Calculated properties

[PBEsol on HSE06 geometries] silicon-I, Zn_{Si}-Ge_{Si}, charge -1, spin 1/2, about Cs symmetry, nucleus: Si with 4 Si at 2.35 to 2.36 Å, 3.81 Å from the atom with the most spin (remark: sensitive to the k-mesh; the isotropic part lacks core polarization): isotropic part of the ²⁹Si hyperfine tensor = -12.6 MHz, silicon-29 dipolar hyperfine coupling constant (A∥ − A_iso)/2 = -3.94 MHz